Computed values

crystal & system & method & remark & result \\
\hline
O vacancy with added H near the interface of amorphous HfO2 on monolayer WSe2 & 2.0 Å into the amorphous HfO2 from interface 1 & r2SCAN+rVV10 & one site in one model; the passivant doesn't stay bonded at the defect; a nearby site is lower; a lower state of another sort isn't counted; includes a wider rearrangement of the stack; an unsure charge correction; the same calculation in HSE06 missed its lab check & Fermi level at the +3/+1 charge-state crossover, relative to the monolayer WSe2 VBM 0.52 eV \\
O dangling bond backed by one Al near the amorphous Al2O3/monolayer WSe2 interface & 1.2 Å into the amorphous Al2O3 from interface 2 & r2SCAN+rVV10 & one site in one model; one charge is only metastable; not converged with the cell's size; the same calculation in HSE06 missed its lab check & Fermi level at the +1/0 charge-state crossover, relative to the monolayer WSe2 VBM -1.14 eV \\